Calculated properties

According to HSE, vanadium incorporated on the In sublattice in bixbyite In$_2$O$_3$ (charge +1, spin 1/2, on the In site with 6 O at a mean 2.19 Å, about C2 symmetry, nucleus: In with 6 O at 2.17 to 2.27 Å, 3.78 Å from the atom with the most spin, mean of 2 alike) (remark: rough, as it's sensitive to the k-mesh; the isotropic part lacks core polarization) has a ¹¹⁵In isotropic hyperfine constant of 7.88 MHz and an axial hyperfine parameter b for indium-115 (with A∥ = a + 2b) of 0.50 MHz.